Zn on Hf's site near the interface of amorphous HfO2 on amorphous InGa3Zn2O8, 1.0 Å into the amorphous HfO2 from interface 1, at a site bonded to 5 O / HSE06 (remark: one site in one model; involves a charge at which the stack's own anions bond to each other; this method missed its lab check) / transition level above valence band of amorphous InGa3Zn2O8 (+1/0): 1.56 eV / transition level below conduction band of amorphous InGa3Zn2O8 (+1/0): 1.30 eV / transition level above valence band of amorphous HfO2 (+1/0): 1.01 eV / transition level below conduction band of amorphous HfO2 (+1/0): 4.55 eV
interstitial O near the interface of amorphous Al2O3 on amorphous InGa3Zn2O8, 0.2 Å into the amorphous Al2O3 from interface 1, bonded to 1 Ga + 1 O at charge +1, bonded to 2 Ga + 1 Zn at charge -2 / TASK (remark: one site in one model; the same calculation in HSE06 missed its lab check) / transition level above valence band of amorphous InGa3Zn2O8 (+1/0): 0.93 eV